Computed values

| formula | symmetry | system | method | remark | result |
|---|---|---|---|---|---|
| rock-salt MgO with 1 Be for Mg in 16 formula units | - | (111) film at 0% biaxial strain, space group R3m, pseudocubic axes a ≤ b ≤ c | PBEsol on r2SCAN+rVV10 geometries | not checked against measurements | ⟨Z*_aa⟩ of O -1.97 e; mean Born charge of oxygen in the b direction -1.97 e; average dynamical effective charge of oxygen in the c direction -1.97 e |
| silicon | Fd-3m, cubic | under a constant hydrostatic pressure of 8 GPa, in shear on (111) along [11-2], other stresses relaxed, stress and strain counted from the hydrostatic state | HSE06 on r2SCAN geometries | on a coarse k-mesh that may miss the band edges | band gap at the r2SCAN maximum stress 0.00 eV |
| Si-C bond-breaking step in the wet etch of SiF3-CH3 (low-k organosilicate glass cluster model) by aqueous F⁻ with NH4⁺ | - | 3 further explicit waters, etchant at 1 mol/L, its parts already together, associative path | DLPNO-CCSD(T)/CBS//B3LYP-D4 plus ωB97M-V/SMD solvation | this method missed its lab check | G_rel of the reactant complex (RC) at 25 °C, with the infinitely separated reactants set to zero 24.0 kJ/mol; Gibbs free energy of the first transition state (Si-F bond formation) relative to the separated reactants at 25 °C 29.8 kJ/mol; G(first intermediate, adduct) − G(separated reactants) at 25 °C -2.5 kJ/mol; free energy of the second transition state (formation of the Si–O bond) relative to the isolated reactants at 25 °C 29.9 kJ/mol; ΔG(IM2) relative to isolated reactants (adduct, T = 25 °C) 31.9 kJ/mol; Gibbs energy of the third transition state relative to the separated reactants (Si-C breaks and H transfer, 25 °C) 133.7 kJ/mol |
| Pd_ad on Si-terminated PdSi(011) (MnP prototype) | - | ideal cut, lowest-energy termination | r2SCAN + transition-state theory with r2SCAN vibrations | this method missed its lab check on pure metals' adatoms; this ideal face wouldn't be stable in equilibrium | decimal logarithm of the defect diffusivity in cm²/s for surface migration across [100] at 300 °C -8.1; base-10 logarithm of the surface mass-transport coefficient δD in cm³ s⁻¹ across [100] at 100 °C, stoichiometric material -35.4; base-10 logarithm of the surface mass-transport coefficient δD in cm³ s⁻¹ across [100] at 300 °C, stoichiometric material -26.2; base-10 logarithm of the surface mass-transport coefficient δD in cm³ s⁻¹ across [100] at 400 °C, stoichiometric material -23.7 |
| clean m-HfO2(-111) | - | F atom (in F5W; bonded to W, and to Hf of the surface; one of 2 alike) of reacted WF6 (split into F5W (on Hf and O) and F (on Hf)), coverage 0.76 per nm² | HSE06 ΔSCF on r2SCAN+rVV10 geometries | its lab check passed, but had no case like this; other products may be lower | F 1s XPS binding energy referred to the vacuum level of the surface before adsorption and calibrated to a single measured peak 689.57 eV |
| low-density amorphous InGaZnO4 (5.24 g/cm³) | - | Zn atom (bonded to 4 O; 2.27 Å from the defect) at an O vacancy holding one H (charge +1; as H on metal; the missing O was bonded to 2 In and 2 Zn; nearest metals In at 2.0 Å, Zn at 2.2 Å, In at 2.2 Å, Zn at 2.3 Å and Ga at 3.4 Å) | r2SCAN | not checked against measurements; a learned potential made the glass; without the cell's charged background, about 0.2 eV higher per unit of positive charge; with the core hole its sign may differ | initial-state Zn 1s core-level shift (CLS) from the mean Zn binding energy in the defect-free film 0.89 eV; initial-state Zn 1s core-level shift (CLS) from the same atom's binding energy in the pristine structure 0.74 eV |
| bare W(110) slab | - | reaction MoCl5 → MoCl5* (between the inhibitors) at a full inhibitor layer of hexanethiol (bound by HexSH → C6H13S* + ½ H2; 6.1 per nm²), less one molecule per cell,, 1.48 nm² cell | optB88-vdW//r2SCAN+rVV10 | not checked against measurements; the inhibitors move aside, over an unknown barrier; the reference layer relaxed to a lower form; the top may be a constrained point on the way into the layer | transition-state level, with the zero of energy at the separated reactants -0.44 eV |
| aqueous-phase oxidation of Si(SiH3)3-SiH3 (a model cluster for silicon) by HO2⁻ at the Si-Si bond | - | 3 further explicit waters, etchant at 1 mol/L, multistep oxidation | PBE0-D3(BJ)/SMD//B3LYP-D4 | this method missed its lab check | Gibbs free energy of the first transition state (Si-O bond formation) relative to the separated reactants at 25 °C 38.4 kJ/mol; Gibbs energy at 25 °C of intermediate 1 (bond not yet cleaved) with respect to the infinitely separated reactants 24.0 kJ/mol; Gibbs energy change from the separated reactants to transition state 2 (Si–Si bond scission) at 25 °C 41.5 kJ/mol; ΔG(separated reactants → intermediate 2) at 25 °C (bond cleavage with no replacement) 20.9 kJ/mol; Gibbs energy of the third transition state relative to the separated reactants (Si-O forms, O-O breaks and H transfer, 25 °C) 47.3 kJ/mol; ΔG of the product complex vs. separated reactants (25 °C) -450.3 kJ/mol |
| α-cristobalite SiO2 (101) with silanol number α_OH = 4.9 nm⁻² (single silanols) | - | O atom (in C12H15HfO; bonded to H and Hf; accepting 2 H bonds from O) of the adsorbed product of the step O-Hf(MeCp)2(OMe)* + H2O → O-Hf(MeCp)2(OH)* + MeOH (earlier: Hf(MeCp)2Me(OMe) binds at O-H and loses Me as CH4), coverage 0.61 per nm² | r2SCAN ΔSCF on r2SCAN+rVV10 geometries | its lab check passed, but had no case like this; the product may have lower forms | O 1s XPS binding energy referred to the vacuum level of the surface before adsorption and calibrated to a single measured peak 537.47 eV; XPS chemical shift of O 1s from the substrate component -0.50 eV; initial-state term of ΔE_B(O 1s) relative to the substrate line -0.09 eV; final-state relaxation term in BE(O 1s) − BE(substrate O 1s) -0.41 eV |
| SiO2 on Si(001) (model 3) | - | Si atom (bonded to 4 Si at 2.35 to 2.48 Å; 2.2 Å from the defect's centre; 7.6 Å into the Si from the interface) at a Si vacancy (charge -1; spin moment 1 μB; 8.8 Å into the Si from the interface) in a stack | PBEsol ΔSCF on HSE06 geometries | atoms' shifts narrowly missed their lab check; one small model of the interface; the mean of any spin-split line; atoms move off their sites; the frozen core made Si's shifts 12% too large in test molecules | ΔE_B(Si 2p) relative to the same atom in the defect-free system -0.40 eV |
| aqueous oxidation of the Si-C bond of Si(OSiH3)3-CH3 (a cluster model of a low-k organosilicate) by H2O2 with F⁻ | - | 3 further explicit waters, etchant at 1 mol/L, its parts already together, multistep oxidation | r2SCAN-D4/SMD//B3LYP-D4 | this method missed its lab check | overall free-energy barrier ΔG‡ (25 °C, largest climb from the reactants or any earlier minimum) 102.5 kJ/mol; log10 of the Eyring rate constant per bond (s⁻¹) at 25 °C and 1 M preassociated etchant -5.2 |
| Ti (single atom) / free-standing pristine 1L 1H-WS2 | - | where it lands, in a periodic sheet of 81 atoms | HSE06+rVV10 on r2SCAN+rVV10 geometries | - | highest occupied level relative to vacuum on the atom side -3.93 eV; absolute LUMO level on the vacuum scale, atom side -3.40 eV |
| ZrO2:Gd (Pca2₁, 6.25% cation-site substitution, 1.56% of O sites vacant for charge balance) | - | clamped to the polar phase's (001) plane at +3% biaxial strain, in its own lowest orientation, one quasi-random Zr30Gd2O63 cell | PBEsol | not checked against measurements | smallest pseudocubic lattice constant 4.980 Å; length of the middle pseudocubic axis 5.229 Å; longest pseudocubic lattice parameter 5.420 Å |
| 4H-SiC | P63mc | Se migration by the vacancy mechanism, path: the lowest for long-range travel within one plane, on Si's site, paired with a vacancy of Si, charge -2 | r2SCAN | a rival form or path lies close; not checked against measurements | lowest principal component of the activation elastic dipole tensor, transition state minus the orientation average of the ground state (positive if the crystal expands) -3.3 eV; middle eigenvalue of ΔP = P_saddle − ⟨P_ground state⟩, with ⟨ ⟩ the average over orientations (positive for lattice expansion) 1.0 eV; largest eigenvalue of ΔP_ij = P_ij(saddle) − ⟨P_ij(ground state)⟩ averaged over orientations (positive for lattice expansion) 15.2 eV |
| gas-phase dissociative electron attachment e⁻ + nPrSH → nPr⁻ + SH | - | parent molecule: 1-propanethiol | r2SCAN-D4//ωB97X-D3(BJ) | not checked against measurements | thermodynamic energy threshold E_thr at 0 K 3.11 eV |
| the gas-phase reaction Y(hmds)3 → Y(hmds)2 + hmds | - | hmds: bis(trimethylsilyl)amido | ωB97M(2)//PBE0-D3(BJ) | not checked against measurements; the functionals disagree widely | bond-breaking enthalpy at 298 K 502.8 kJ/mol |